compound & space group & functional & theoretical E_gap [eV] \\
\hline
Al4Nb2Gd & No. 139 & HISS & 0.00 \\